Calculated properties

GaCdCuS$_{3}$ (Cm) by r2SCAN+rVV10 -> shear modulus 27 GPa, Young's modulus 72 GPa
RuUSb$_{2}$ (P4/nmm) by r2SCAN+rVV10 -> shear modulus 60 GPa, Young's modulus 147 GPa
LaVGe3 (P63/mmc), (11-20) surface by GGA-PBEsol -> work function 4.3 eV
TmCuGa3 (I4mm) by r2SCAN meta-GGA -> shear modulus 55 GPa, Young's modulus 140 GPa
ordered CdSnSb$_{0.5}$As$_{1.5}$ (C2), fluorine interstitial defect (F$_{\mathrm{i}}$) by a hydrogen-like model (on r2SCAN+rVV10's band mass) (remark: a hydrogen-like estimate) -> E$_{A}$ − E$_{V}$ 0.10 eV, ionization energy of the deepest defect level, measured from the nearer band edge 0.09 eV
TlFe$_{2}$Tm$_{6}$ (Immm) by r2SCAN meta-GGA -> mean atomic volume 25 Å³/atom
hexagonal perovskite barium nickelate by r2SCAN+U+rVV10, without spin-orbit coupling, over all directions -> electron effective mass 2.02 m_e
UMoC2 (Pnma), (110) surface by GGA-PBEsol -> work function 3.5 eV